| compound | space group | case | functional | remark | near-Fermi-level density of states (DOS, window half-width ≈ 0.2 eV) [states/eV per atom] |
|---|---|---|---|---|---|
| Au3Cu | R-3m | (11-20) surface, 5.7 Å film | DFT-PBEsol | doubtful | 0.301 |
| FeCu2Al4 | I4/mmm | - | mTASK | - | 0.418 |
| (10-10)-oriented hexagonal AlAu5 surface | P-62m, No. 189 | 12.9 Å film | HSE12s | - | 0.273 |
| (110)-oriented orthorhombic SnTi3 surface | - | 5.0 Å film | DFT-PBEsol | - | 2.015 |